CaNi4PbSi2 (P-6m2); PBE; N(E) within ~0.2 eV of E_F: 0.661 states/eV per atom
trigonal PtSiCSn (P3m1), using the GeSiCSn cell parameters; rev-vdW-DF2; N(E) within ~0.2 eV of E_F: 0.321 states/eV per atom
rock-salt HfN (Fm-3m); LDA; N(E) within ~0.2 eV of E_F: 0.292 states/eV per atom; Fermi-surface average of v_F: 11.30 10⁵ m/s
tetragonal Al2Rh (P4/mmm), under +6.75% shear between [100] and [001]; r2SCAN; N(E) within ~0.2 eV of E_F: 0.379 states/eV per atom; Fermi-surface average of v_F: 7.453 10⁵ m/s; energy relative to the unstrained structure: 14.20 meV/atom; shearing stress: 4.036 GPa
trigonal AlMoN2 (P-3m1), using the VMoN2 cell parameters; PBEsol; N(E) within ~0.2 eV of E_F: 0.270 states/eV per atom; Fermi-surface average of v_F: 6.163 10⁵ m/s
orthorhombic AgKTa2S6 (Cmmm); r2SCAN; N(E) within ~0.2 eV of E_F: 0.194 states/eV per atom
NbWO4 (Cmmm); PBE; N(E) within ~0.2 eV of E_F: 0.482 states/eV per atom
Hf2Nb2TiC5 (I4mm), at 8 GPa; PBE; N(E) within ~0.2 eV of E_F: 0.272 states/eV per atom
tetragonal NdPt2Si2 (I4/mmm); PBEsol; N(E) within ~0.2 eV of E_F: 1.550 states/eV per atom; degree of spin polarisation around E_F: 49.69 %; largest single-site spin moment (m_max): 2.997 μB
trigonal WMo3N4 (P-3m1); RPBE; N(E) within ~0.2 eV of E_F: 0.430 states/eV per atom
Pb2HfNbO6 (P4/mmm), +1.5% biaxial strain in the (001) plane, other dimensions held; PBEsol; N(E) within ~0.2 eV of E_F: 0.379 states/eV per atom; average in-plane normal stress (+ tensile, − compressive): 6.113 GPa
L11 NiCu (R-3m); LAK (remark: doubtful); N(E) within ~0.2 eV of E_F: 0.716 states/eV per atom; degree of spin polarisation around E_F: -57.48 %
Au4Ge3Si3 (P-6m2); LDA; N(E) within ~0.2 eV of E_F: 0.425 states/eV per atom
Pt3NiGeSi3 (Pm), +2.25% shear strain between [001] and [010]; PBEsol; N(E) within ~0.2 eV of E_F: 0.282 states/eV per atom; energy relative to the unstrained structure: 1.906 meV/atom; shearing stress: 1.852 GPa
ThTc2Si2 (I4/mmm), +1.6% biaxial strain in the (001) plane; optB86b-vdW; N(E) within ~0.2 eV of E_F: 0.925 states/eV per atom; average in-plane normal stress (+ tensile, − compressive): 1.343 GPa
monoclinic Nb4AsP3 (C2), uniaxial strain ∥ [010]: +2.4%; PBE (remark: doubtful); N(E) within ~0.2 eV of E_F: 0.151 states/eV per atom
rhombohedral PbNi3SnS2 (R-3m); PBE; N(E) within ~0.2 eV of E_F: 0.530 states/eV per atom; Voigt–Reuss–Hill shear modulus: 27.11 GPa; E_VRH: 70.82 GPa; C11: 96.23 GPa; C12: 51.50 GPa; C13: 45.03 GPa
hexagonal MoPtS4 (P-6m2); r2SCAN; N(E) within ~0.2 eV of E_F: 0.468 states/eV per atom
rhombohedral SnGeCS (R3m); PBEsol; N(E) within ~0.2 eV of E_F: 0.289 states/eV per atom; Fermi-surface average of v_F: 7.132 10⁵ m/s
TaSnC2 (P63mc), at 5 GPa; WC; N(E) within ~0.2 eV of E_F: 0.307 states/eV per atom
In4C3N (Pm-3m); r2SCAN+rVV10; N(E) within ~0.2 eV of E_F: 0.519 states/eV per atom
HfNiSi2 (Pmn21), +1.5% biaxial strain in the (001) plane; r2SCAN; N(E) within ~0.2 eV of E_F: 0.273 states/eV per atom
WReS4 (P-6m2); LDA; N(E) within ~0.2 eV of E_F: 0.586 states/eV per atom
trigonal Cs2BaZrS4 (P-3m1), external pressure of 1 GPa; PW91; N(E) within ~0.2 eV of E_F: 0.973 states/eV per atom
TiWVC2 (R3m), +3.6% biaxial strain in the (0001) plane; LDA; N(E) within ~0.2 eV of E_F: 0.424 states/eV per atom
hexagonal NbP (P63/mmc), input structure: wurtzite (B4); PW91 (remark: doubtful: the k-mesh, or the interpolation on it, may be too coarse); N(E) within ~0.2 eV of E_F: 0.548 states/eV per atom; Fermi-surface average of v_F: 3.296 10⁵ m/s
TaMoSeTe3, 2D sheet, uniaxial strain of +2% in the sheet plane, transverse to the shortest primitive vector; LDA+SOC; N(E) within ~0.2 eV of E_F: 0.725 states/eV per atom
LaTiAl4 (P6/mmm); PW91; N(E) within ~0.2 eV of E_F: 0.611 states/eV per atom
hexagonal WGe (P-6m2); AM05; N(E) within ~0.2 eV of E_F: 0.309 states/eV per atom; Fermi-surface average of v_F: 4.759 10⁵ m/s
HfVW2Si4 (Pmm2), on the lattice of HfTiW2Si4; r2SCAN; N(E) within ~0.2 eV of E_F: 0.522 states/eV per atom
tetragonal GeGa2Te4 (I-4m2); PBEsol; N(E) within ~0.2 eV of E_F: 0.578 states/eV per atom
orthorhombic VTaSi2 (Pmmm), external pressure of 5 GPa; LDA; N(E) within ~0.2 eV of E_F: 0.581 states/eV per atom